First-principles data

PBEsol gives Ga₂PAs (space group R3̄m, no. 166) an E_f of -0.06 eV atom⁻¹.
r2SCAN gives MgNaGe (space group P4/nmm, no. 129) an E_f of -0.16 eV atom⁻¹.
PBEsol gives RhAl₅Sc₂ (space group I4/mmm, no. 139) an E_f of -0.57 eV atom⁻¹.
LAK gives wurtzite zinc selenide (space group P6₃mc, no. 186) an E_f of -0.91 eV atom⁻¹. When ZnSe (F-43m) is measured, the formation enthalpy is -170.3 kJ/mol.
PBE gives NbSiC₂ (space group P6₃mc, no. 186) (remark: doubtful: it includes the strain energy of another functional's geometry) an E_f of 0.10 eV atom⁻¹.
PBE gives TaMoCN (space group P4/mmm, no. 123) an E_f of -0.40 eV atom⁻¹.
PET-MAD-S 1.6 (machine-learned potential) gives Cu₂Sc (space group I4/mmm, no. 139) an E_f of -0.25 eV atom⁻¹.
LDA gives ZrTaC₂ (space group P6̄m2, no. 187) an E_f of -0.22 eV atom⁻¹.